Calculated properties

* clean W(110), reaction Si2Cl6 → Si(SiCl3)Cl2* + Cl* at a full inhibitor layer of (dimethylamino)trimethylsilane (bound by SiMe3(NMe2) → SiC5H14N* + ½ H2; 2.0 per nm²), less one molecule per cell,, surface cell area 1.48 nm², p = 10 Pa: transition-state theory on r2SCAN+rVV10 (remark: not checked against measurements; an unconfirmed saddle; other bonds change too; with estimated vibrations) common logarithm of the rate coefficient for the reverse process (per second) at 400 °C -2.5, log10 of the reactive sticking probability at 400 °C 0.0